DFT results

Crystal & Space group & Functional & Result \\
\hline
tetragonal UFe₈Al₄ intermetallic & I4/mmm, No. 139 & r²SCAN & interband imaginary permittivity ε″ at 3 eV 14; interband imaginary permittivity ε″ at 5 eV 7.5 \\
triclinic MgNi₂AsO₆ & P1, No. 1 & r2SCAN+U & average Bader volume of Mg 4.6 Å³; average Bader volume of Ni 8.2 Å³; average Bader volume of As 6.0 Å³; average Bader volume of O 11.5 Å³ \\
cubic Ba₆Ni₂₅S₂₇ (barium nickel sulfide) & Pm-3m, No. 221 & r²SCAN & average Bader volume of Ba 24.7 Å³; average Bader volume of Ni 11.6 Å³; average Bader volume of S 21.1 Å³ \\
CaPdCu4 & F-43m & r²SCAN & CIELAB lightness 80; a* (CIELAB colour) 2; colour coordinate b* 1; CIELAB chroma C* 3 \\
hexagonal ordered Sr₀.₅Ca₀.₅Pt & P-6m2, No. 187 & r²SCAN & wavelength of the dip in R(λ) 530 nm; dip reflectivity R_dip 26 % \\
hexagonal Zr₁₀In₃Bi₃ intermetallic & P-62m, No. 189 & r²SCAN & shear elastic modulus 45.5 GPa; modulus of elasticity 119 GPa; transverse contraction ratio 0.31; mass density 8.38 g/cc; bulk modulus B 104 GPa; A^U 0.51 \\
tetragonal La₄AgZn₃ intermetallic & P4/mmm, No. 123 & r²SCAN & E_f -0.32 eV per atom \\
orthorhombic Cs₂ZnSiO₄ & Cmc2₁, No. 36 & r²SCAN & oxygen 2p occupation number per atom 5.3; normalized first moment of the occupied O 2p projected density of states about the VBM -2.05 eV \\
monoclinic Sc₂Hf₄C₃S₃ & C2/c, No. 15 & r²SCAN & V/N 15.0 A^3/atom \\
LaPd3Al2 & P6/mmm & r²SCAN & interband imaginary permittivity ε″ at 0.5 eV 48; interband imaginary permittivity ε″ at 0.75 eV 29; interband imaginary permittivity ε″ at 1 eV 31; interband imaginary permittivity ε″ at 1.25 eV 21; interband imaginary permittivity ε″ at 1.5 eV 16; interband imaginary permittivity ε″ at 2 eV 12 \\
monoclinic NaN₂HO₆ & C2/c, No. 15 & r2SCAN shifted to the HSE06 gap & photon energy hν at the 1 per micron onset of direct absorption 5.51 eV; computed absorption onset energy minus bandgap 0.05 eV; photon energy hν at the 10 per micron onset of direct absorption 6.30 eV; direct absorption coefficient at 589 nm 0.00 per μm; ideal solar cell efficiency for a 0.5 μm thick absorber with direct absorption only 0.0 % \\
hexagonal La₃Al₄Sn₂ intermetallic & P-62m, No. 189 & r²SCAN & interband imaginary permittivity ε″ at 0.5 eV 52; interband imaginary permittivity ε″ at 0.75 eV 36; interband imaginary permittivity ε″ at 1 eV 38; interband imaginary permittivity ε″ at 1.25 eV 44; interband imaginary permittivity ε″ at 1.5 eV 35; interband imaginary permittivity ε″ at 2 eV 30 \\
Pd8InGa2 & Immm & r²SCAN & electric field gradient Vzz at In -2.33 ×10²¹ V/m²; In quadrupolar asymmetry parameter ηQ 0.91; size of the In NMR quadrupolar coupling CQ 43.6 MHz; highest In NQR frequency 6.75 MHz; electric field gradient Vzz at Ga 2.36 ×10²¹ V/m²; Ga quadrupolar asymmetry parameter ηQ 0.87 \\
Ag2Au5Sb & Cmmm & r²SCAN & intensity reflection coefficient at 450 nm 59 %; intensity reflection coefficient at 550 nm 69 %; intensity reflection coefficient at 633 nm 74 %; intensity reflection coefficient at 650 nm 75 % \\
La4Rh7Bi6 & Im-3m & r²SCAN & V/N 22.6 A^3/atom \\
cubic Tl₄PbPu₃O₁₂ (thallium lead plutonium oxide) & Im-3m, No. 229 & r²SCAN & n-type DOS effective mass 11 m0; effective density of states for electrons at room temperature 8.7e+20 per cm³; gap to the next-higher conduction band in the same spin channel 0.00 eV; energy distance to the bottom of the conduction band of opposite spin 1.10 eV; hole effective mass mh* 1.6 m0; mdh* 1.4 m0 \\